DFT results

Task: estimate the r2SCAN result for neutral antisite Ag on the Au sublattice (AgAu) (8-fold site) in Sr3Au9Ag2 (space group C2/m) (28 atoms per supercell, pure elements as reference).
Answer: formation energy E_f 0.30 eV

Q: What does r2SCAN give for a neutral H interstitial in La2RhAl4Ge2 (space group C2/m) (36-atom cell)?
A: The density of states within about 0.4 eV of the Fermi energy is 0.371 states/eV per atom.

Task: estimate the r2SCAN result for Mg2Sc3Hf (space group P4/mmm).
Answer: density of states within about 0.4 eV of the Fermi energy 0.999 states/eV per atom, VRH shear modulus G 37.55 GPa, Young's modulus E in the Hill approximation 92.72 GPa, C11 121.2 GPa, C12 8.75 GPa and C13 47.29 GPa

Q: What does HSE06 give for a neutral O vacancy (4-fold site) in BaAlP2O8 (space group P-3m1) (36-atom cell)?
A: The density of states within about 0.4 eV of the Fermi energy is 0.322 states/eV per atom.

Task: estimate the r2SCAN result for an In substitutional on Ge (InGe) (site 1 of 3) in La2Cu3GaGe4 (space group P-4m2) (1 in every 16 substituted).
Answer: density of states within about 0.4 eV of the Fermi energy 0.256 states/eV per atom

Task: estimate the r2SCAN result for a (100)-oriented surface of Co2ZrGe2 (space group I4/mmm) (d_slab = 3.8 Å).
Answer: work function 4.44 eV

Q: What does PBEsol give for a (100)-oriented surface of CdHg2SeTe2 (space group Imm2) (d_slab = 4.5 Å)?
A: The valence band maximum below the vacuum level is 5.16 eV.

Q: What does vdW-DF-cx give for a (010)-oriented surface of Sr3Cu2O5 (space group Immm) (d_slab = 7.8 Å)?
A: The valence band maximum below the vacuum level is 3.53 eV.